According to RPBE, the (130) surface of NaYIrO4 (Pnma) (slab: large) has an O adsorption energy (RPBE) of 0.689 eV, an OOH adsorption energy (RPBE) of 2.41 eV and a relative adsorption energy E_ad(O) − E_ad(OOH) at the RPBE level of -1.72 eV.
According to RPBE, the (01-15) surface plane of Fe-Ni-Ga compound Fe2Ni2Ga (R-3m) has an O adsorption energy (RPBE) of -0.314 eV.
According to RPBE, the (010) surface plane of manganese cobalt germanide (Mn6Co5Ge) (Cmmm) has an O adsorption energy (RPBE) of -0.85 eV, a C adsorption energy (RPBE) of 1.22 eV and a RPBE adsorption energy of C relative to that of O of 2.06 eV.
According to RPBE, a rock salt HfC(100) slab has an O adsorption energy (RPBE) of 0.13 eV.